crystal	symmetry	system	theory	remark	ΔE$_{f}$ [eV per atom]	experiment
Nb2As2P	Cm	-	r2SCAN	-	-0.62	-
hexagonal Ti$_{3}$Ni$_{3}$Si$_{2}$Ge	P$\bar{6}$, #174	-	MACE-MPA-0 (machine-learned potential)	-	-0.75	-
monoclinic MnTiVO$_{4}$	Cm, #8	-	WC	doubtful: it includes the strain energy of another functional's geometry	-2.43	-
cubic LiVPtZn	F$\bar{4}$3m, #216	-	PBEsol	-	-0.38	-
monoclinic Fe$_{2}$Pt$_{6}$CuAg	Cm, #8	-	r2SCAN	-	-0.17	-
cubic NaCaTlGe	F$\bar{4}$3m, #216	-	rev-vdW-DF2	-	-0.31	-
trigonal KPdAu$_{3}$C$_{6}$N$_{6}$	P312, #149	-	r2SCAN	doubtful	0.26	-
Cu2SnP2	P-3m1	-	PET-MAD-S 1.6 (machine-learned potential)	-	0.00	-
Rh7Ni5	Pmm2	-	N12	doubtful: it includes the strain energy of another functional's geometry	0.05	-
orthorhombic Co$_{5}$PtAl$_{6}$	Cmmm, #65	-	PET-OMat-S (machine-learned potential)	-	-0.65	-
carbon dioxide phase III	-	-	RPA@r2SCAN	-	-1.37	-
tetragonal AsSeO	I4/mmm, #139	-	r2SCAN	-	-0.28	-
cubic Au$_{2}$CoSn	Fm$\bar{3}$m, #225	-	rev-vdW-DF2	not the ground state	0.21	-
orthorhombic KMn$_{2}$F$_{7}$	Cmmm, #65	-	r2SCAN	-	-2.86	-
tetragonal Rb$_{2}$CaF$_{2}$I$_{2}$	I4/mmm, #139	-	PBEsol	-	-2.49	-
orthorhombic TaWIr$_{3}$Co$_{3}$	Amm2, #38	-	r2SCAN	-	-0.29	-
Pb4Sn2S3Se3	Cm	-	r2SCAN	-	-0.59	-
V2CS	P63/mmc	-	LDA	-	-0.90	-
cubic Ni$_{2}$AgSn	F$\bar{4}$3m, #216	-	r2SCAN	-	0.15	-
Ti4Co3IrAs4	P-43m	-	r2SCAN	-	-0.89	-
Sc2SSeTe	Pm	-	PET-OMat-S+D3(BJ) (machine-learned potential)	-	-1.61	-
stannite-type Cu$_{2}$CdGeTe$_{4}$	-	-	SOGGA	-	-0.10	-
tetragonal VPd$_{6}$In	P4/mmm, #123	-	r2SCAN+D3(BJ)	-	-0.41	-
tetragonal Ta$_{2}$IrGe$_{2}$	P4/mbm, #127	-	MACE-MPA-0 (machine-learned potential)	-	-0.17	-
Ta3ZnN	Cmcm	-	SOGGA11	doubtful: it includes the strain energy of another functional's geometry	-0.55	-
ScCoC2	P4/nmm	-	PBEsol	-	-0.42	-
cubic Hf$_{4}$BC$_{3}$	Pm$\bar{3}$m, #221	-	r2SCAN	-	-0.98	-
tetragonal Ta$_{4}$RhNi	I422, #97	-	PBEsol	-	-0.28	-
CdAg3	C2/m	-	SOGGA	-	-0.05	-
tetragonal SrTiNiAs$_{2}$	I$\bar{4}$m2, #119	-	rMS-RPBEl	doubtful: it includes the strain energy of another functional's geometry	-0.88	-
CuInTe2	I-42d	-	PBEsol	-	-0.23	formation enthalpy = -107.1 kJ/mol
triclinic La$_{2}$PdAuAg$_{4}$	P1, #1	ordered, space group P1, 33% unlike pairs	HSE06	doubtful: it includes the strain energy of another functional's geometry	-0.42	-